Q: What does DFT (LDA) give for cubic Au3V (Pm-3m) (remark: doubtful)?
A: The electronic DOS in a window of about ±0.4 eV centered on the Fermi energy is 1.092 states/eV per atom.

Q: What does HISS give for tetragonal In2Ti3Ta3 (I4mm)?
A: The electronic DOS in a window of about ±0.4 eV centered on the Fermi energy is 0.605 states/eV per atom and the E_mix (ref. Ti3In and Ta3In, both P4/mmm) is 106.5 meV/atom.

Task: estimate the optPBE-vdW result for a Ni_Cu center in cubic CuPdYLa (F-43m) (1 of 8 replaced).
Answer: electronic DOS in a window of about ±0.4 eV centered on the Fermi energy 0.805 states/eV per atom

Q: What does hybrid DFT (HSE06) give for an O_P center in NiAs-type aluminum phosphide (P63/mmc) (1 of 24 replaced) (remark: doubtful)?
A: The electronic DOS in a window of about ±0.4 eV centered on the Fermi energy is 0.062 states/eV per atom.

Task: estimate the SG4 result for tetragonal GaZnTiZr (I-4m2).
Answer: electronic DOS in a window of about ±0.4 eV centered on the Fermi energy 0.786 states/eV per atom

Q: What does GAM give for a neutral V_W center in tetragonal Co9WTa2 (P4/mmm) (48 atoms/cell)?
A: The electronic DOS in a window of about ±0.4 eV centered on the Fermi energy is 1.351 states/eV per atom.

Q: What does r2SCAN+rVV10 give for monoclinic Bi2RuO6 (C2/m)?
A: The electronic DOS in a window of about ±0.4 eV centered on the Fermi energy is 0.270 states/eV per atom.

Task: estimate the HISS result for W2Sn2S7Se (Cm).
Answer: electronic DOS in a window of about ±0.4 eV centered on the Fermi energy 0.199 states/eV per atom

Task: estimate the DFT (PBEsol) result for rhombohedral FeTi2LaO6 (R3).
Answer: electronic DOS in a window of about ±0.4 eV centered on the Fermi energy 0.536 states/eV per atom, degree of spin polarisation around EF -74.40 % and largest single-site spin moment (m_max) 3.409 μB

Task: estimate the r2SCAN+rVV10 result for PtAu4 (I4/m).
Answer: electronic DOS in a window of about ±0.4 eV centered on the Fermi energy 0.325 states/eV per atom

Q: What does DFT (PBEsol) give for a neutral V_Pd center (site 2 of 4) in triclinic InCu4Pd7 (P-1) (24 atoms/cell) (remark: doubtful: the average over energy may be far from the value at the Fermi level itself, and can even change the other way)?
A: The electronic DOS in a window of about ±0.4 eV centered on the Fermi energy is 0.604 states/eV per atom.

Task: estimate the optB88-vdW result for a neutral V_As center in tetragonal TlPt5As (P4/mmm) (28 atoms/cell).
Answer: electronic DOS in a window of about ±0.4 eV centered on the Fermi energy 0.618 states/eV per atom

Q: What does DFT (PBEsol) give for a Si_Ga center in hexagonal GaHf3N2 (P63/mmc) (doped with 12.5% silicon)?
A: The electronic DOS in a window of about ±0.4 eV centered on the Fermi energy is 0.347 states/eV per atom.

Task: estimate the DFT (PBEsol) result for a neutral Vac_V center (4-fold site) in triclinic V4MgO10 (P-1) (30 atoms/cell).
Answer: electronic DOS in a window of about ±0.4 eV centered on the Fermi energy 0.024 states/eV per atom, degree of spin polarisation around EF -17.38 %, net μ_spin per cell 1 μB and largest single-site spin moment (m_max) 0.517 μB

Task: estimate the DFT (PBEsol) result for orthorhombic Ti4SiCN (Cmc21).
Answer: electronic DOS in a window of about ±0.4 eV centered on the Fermi energy 0.461 states/eV per atom and E_mix (ref. Ti4SiN2 and Ti4SiC2, both Cmcm) -14.97 meV/atom

Task: estimate the DFT (LDA) result for orthorhombic Al6Ru (Cmcm).
Answer: electronic DOS in a window of about ±0.4 eV centered on the Fermi energy 0.283 states/eV per atom

Task: estimate the hybrid DFT (HSE06) result for a Mo_Ta center in tetragonal TaNb2TiC4 (P4/mmm) (1 of 4 replaced).
Answer: electronic DOS in a window of about ±0.4 eV centered on the Fermi energy 0.294 states/eV per atom

Q: What does GAM give for monoclinic Au9Ti (C2/m)?
A: The electronic DOS in a window of about ±0.4 eV centered on the Fermi energy is 0.466 states/eV per atom.

Task: estimate the hybrid DFT (HSE06) result for a neutral Ti vacancy in Ti2WNi (Fm-3m) (32-atom cell).
Answer: electronic DOS in a window of about ±0.4 eV centered on the Fermi energy 0.571 states/eV per atom

Q: What does r2SCAN-L give for a Se_O center in tetragonal MoLuRa2O6 (I4/mmm) (1 of 18 replaced)?
A: The electronic DOS in a window of about ±0.4 eV centered on the Fermi energy is 0.447 states/eV per atom.

Task: estimate the DFT (PBEsol) result for a neutral In_Ag center (5-fold site) in tetragonal InZn4Ag3La2 (P-4m2) (30 atoms/cell).
Answer: electronic DOS in a window of about ±0.4 eV centered on the Fermi energy 0.665 states/eV per atom

Task: estimate the DFT (PBEsol) result for hexagonal Rh6BaSi4 (P-6m2).
Answer: electronic DOS in a window of about ±0.4 eV centered on the Fermi energy 0.366 states/eV per atom

Q: What does DFT (LDA) give for HfZrTaTe2Se4 (Cm)?
A: The electronic DOS in a window of about ±0.4 eV centered on the Fermi energy is 0.446 states/eV per atom.

Task: estimate the DFT (r2SCAN) result for Ga3S4 (I41/amd).
Answer: electronic DOS in a window of about ±0.4 eV centered on the Fermi energy 0.259 states/eV per atom

Task: estimate the DFT (r2SCAN) result for Zn substituting for Ag (site 3 of 4) in Ag7Al (Pmmm) (1 in 28).
Answer: electronic DOS in a window of about ±0.4 eV centered on the Fermi energy 0.252 states/eV per atom

Q: What does hybrid DFT (HSE06) give for a neutral Cu_In center in trigonal In3CuPd2La3 (P31m) (27 atoms/cell)?
A: The electronic DOS in a window of about ±0.4 eV centered on the Fermi energy is 0.504 states/eV per atom.

Task: estimate the DFT (r2SCAN) result for a neutral Au vacancy (4-fold site) in Sr2Au3CuGa4 (C222) (30-atom cell).
Answer: electronic DOS in a window of about ±0.4 eV centered on the Fermi energy 0.425 states/eV per atom

Q: What does DFT (PBEsol) give for a Ge_Si center in cubic ZnCo2Si (Fm-3m) (1 of 8 replaced)?
A: The electronic DOS in a window of about ±0.4 eV centered on the Fermi energy is 0.609 states/eV per atom.

Task: estimate the r2SCAN+SOC result for Ag3Sn (I4/mmm).
Answer: electronic DOS in a window of about ±0.4 eV centered on the Fermi energy 0.267 states/eV per atom

Task: estimate the DFT (r2SCAN) result for tetragonal GaCu2Pt9 (P4/mmm).
Answer: electronic DOS in a window of about ±0.4 eV centered on the Fermi energy 0.769 states/eV per atom

Q: What does DFT (r2SCAN) give for PuH3 (P63/mmc) (remark: not the ground state)?
A: The electronic DOS in a window of about ±0.4 eV centered on the Fermi energy is 0.329 states/eV per atom, the degree of spin polarisation around EF is 95.94 % and the largest single-site spin moment (m_max) is 4.918 μB.

Q: What does TM give for tetragonal In5PtZr (P4/mmm)?
A: The electronic DOS in a window of about ±0.4 eV centered on the Fermi energy is 0.466 states/eV per atom.